Computed values

BaCoZn$_2$Ge in No. 123 by r2SCAN meta-GGA → magnetic moment per atom 0.2 μ_B/atom
ScTiGa in P4/nmm by r2SCAN meta-GGA → magnetic moment per atom 0.3 μ_B/atom
Ba$_2$CrSe$_3$ in No. 62 by r²SCAN+rVV10 → magnetic moment per atom 0.7 μ_B/atom
NaIn$_2$TiBr$_6$ in No. 2 by r²SCAN+U+rVV10 → magnetic moment per atom 0.0 μ_B/atom
Mn$_2$Se$_3$ in No. 12 by r2SCAN meta-GGA → magnetic moment per atom 1.6 μ_B/atom
Fe$_5$Rh$_4$Pt in No. 123 by r2SCAN meta-GGA → magnetic moment per atom 0.0 μ_B/atom
V$_4$CrIr$_5$ in No. 123 by r2SCAN meta-GGA → magnetic moment per atom 0.0 μ_B/atom
AlOsO4 in I41md by r2SCAN meta-GGA → magnetic moment per atom 0.0 μ_B/atom
double perovskite barium manganese tungstate in No. 225 by r²SCAN+U → magnetic moment per atom 0.0 μ_B/atom
Ti$_2$CoNiRh$_2$Al$_2$ in No. 115 by r2SCAN meta-GGA → magnetic moment per atom 0.0 μ_B/atom
YScCr$_2$B$_8$ in No. 26 by r2SCAN meta-GGA → magnetic moment per atom 0.0 μ_B/atom
TlCuSbBr$_6$ in No. 5 by r²SCAN+rVV10 → magnetic moment per atom 0.0 μ_B/atom
CuMgGe2O6 in C2/c by r2SCAN meta-GGA → magnetic moment per atom 0.0 μ_B/atom
Ti$_6$CrGa$_2$ in No. 189 by r2SCAN meta-GGA → magnetic moment per atom 0.0 μ_B/atom
CrFeGaC in No. 164 by r2SCAN meta-GGA → magnetic moment per atom 0.0 μ_B/atom
MnRh$_{12}$Ir$_3$ in No. 123 by r2SCAN meta-GGA → magnetic moment per atom 0.0 μ_B/atom
CaMnO2 in Pmmn by r²SCAN+U → magnetic moment per atom 0.0 μ_B/atom
EuY2F8 in Cm by r2SCAN meta-GGA → magnetic moment per atom 0.6 μ_B/atom
KMnSbSe3 in P21/m by r²SCAN+rVV10 → magnetic moment per atom 0.0 μ_B/atom
Mn2Pd3In in Cmmm by r2SCAN meta-GGA → magnetic moment per atom 0.0 μ_B/atom
Cs$_2$Pa$_3$O$_8$ in No. 12 by r2SCAN meta-GGA → magnetic moment per atom 0.1 μ_B/atom
KBeUS$_4$ in No. 11 by r2SCAN meta-GGA → magnetic moment per atom 0.0 μ_B/atom
Sr$_2$Ni$_3$IrSn$_4$ in No. 115 by r2SCAN meta-GGA → magnetic moment per atom 0.1 μ_B/atom
rhombohedral perovskite LaNiO$_3$ by r²SCAN+U → magnetic moment per atom 0.2 μ_B/atom